* Cs₃KTc₂O₈ (No. 12): DFT (r2SCAN) d_NN(Tc–O) 1.75 Å, d_NN(K–O) 2.68 Å, d_NN(Cs–O) 2.90 Å
* AgNiRhF₆ (No. 102): r2SCAN+U d_NN(Rh–F) 2.00 Å, d_NN(Ni–F) 2.02 Å, d_NN(Ag–F) 2.28 Å
* Zr₆Pd₇Al₁₆ (No. 225): DFT (r2SCAN) d_NN(Pd–Al) 2.52 Å, d_NN(Zr–Al) 2.92 Å
* CsCmNb₂O₇ (No. 26): DFT (r2SCAN) d_NN(Nb–O) 1.76 Å, closest curium–oxygen separation 2.32 Å, d_NN(Cs–O) 2.99 Å
* Sr₃Ag₂Zn₂ (No. 12): DFT (r2SCAN) nearest-neighbour Zn–Zn distance 2.54 Å, d_NN(Ag–Zn) 2.70 Å, d_NN(Sr–Zn) 3.20 Å
* Sc3HfIn (P21/m): DFT (r2SCAN) d_NN(Sc–Hf) 3.06 Å, d_NN(Sc–In) 3.11 Å
* KPuTiO6 (P-31c): r2SCAN+U d_NN(Ti–O) 1.97 Å, d_NN(Pu–O) 2.00 Å, d_NN(K–O) 2.75 Å
* C₁₈H₁₁BrCl₂N₂O (No. 2): r2SCAN+rVV10 d_NN(H–N) 1.01 Å, d_NN(C–H) 1.08 Å, d_NN(C–N) 1.16 Å, d_NN(C–O) 1.34 Å, nearest-neighbour C–C distance 1.36 Å, d_NN(C–Cl) 1.73 Å
* Cs₂KMn₃Cl₉ (No. 160): r2SCAN+U+rVV10 d_NN(Mn–Cl) 2.50 Å, d_NN(K–Cl) 3.55 Å, d_NN(Cs–Cl) 3.58 Å
* Rb₂GaPu₃O₁₂ (No. 12): r2SCAN+U d_NN(Pu–O) 1.88 Å, d_NN(Ga–O) 1.91 Å, d_NN(Rb–O) 3.20 Å
* Ta₂Fe₅SiB₂ (No. 127): DFT (r2SCAN) d_NN(Fe–B) 2.05 Å, d_NN(Fe–Si) 2.40 Å, d_NN(Ta–B) 2.44 Å
* Ba₃IrO₆ (No. 225): DFT (r2SCAN) d_NN(Ir–O) 1.92 Å, d_NN(Ba–O) 2.48 Å
* orthorhombic langbeinite-type Tl₂Cd₂(SO₄)₃: DFT (r2SCAN) d_NN(S–O) 1.47 Å, d_NN(Cd–O) 2.24 Å, d_NN(Tl–O) 2.73 Å
* Mg₂Al₂S₅ (No. 164): r2SCAN+rVV10 d_NN(Al–S) 2.16 Å, d_NN(Mg–S) 2.53 Å
* Cs2AuH5 (I4mm): DFT (r2SCAN) d_NN(Au–H) 1.64 Å, d_NN(Cs–H) 3.15 Å
* Ba₃Sr₅Ti₈O₂₄ (No. 123): DFT (r2SCAN) d_NN(Ti–O) 1.94 Å, d_NN(Sr–O) 2.74 Å, d_NN(Ba–O) 2.79 Å
* HfTaFe (No. 107): DFT (r2SCAN) d_NN(Ta–Fe) 2.63 Å, d_NN(Hf–Fe) 2.78 Å
* Ba₂AgPtO₆ (No. 87): DFT (r2SCAN) d_NN(Pt–O) 1.95 Å, d_NN(Ag–O) 2.17 Å, d_NN(Ba–O) 2.73 Å
* Y6SbP3Se2 (C2/m): DFT (r2SCAN) d_NN(Y–P) 2.79 Å, d_NN(Y–Se) 2.94 Å, d_NN(Y–Sb) 3.00 Å
* Ti₅NbPt₆ (No. 65): DFT (r2SCAN) d_NN(Ti–Pt) 2.76 Å, d_NN(Ti–Nb) 2.79 Å
* Sr2(SO3)(SO4) (Cm): DFT (r2SCAN) d_NN(S–O) 1.48 Å, d_NN(Sr–O) 2.48 Å
* U3TiSb5 (P63/mcm): r2SCAN+rVV10 d_NN(Ti–Sb) 2.85 Å, nearest-neighbour Sb–Sb distance 3.07 Å, d_NN(U–Sb) 3.15 Å
* Cs₃TlMn₂Cl₈ (No. 164): r2SCAN+U+rVV10 d_NN(Mn–Cl) 2.30 Å, d_NN(Tl–Cl) 3.01 Å, d_NN(Cs–Cl) 3.29 Å
* AgCrHfS₄ (No. 74): DFT (r2SCAN) d_NN(Cr–S) 2.44 Å, d_NN(Ag–S) 2.46 Å, d_NN(Hf–S) 2.54 Å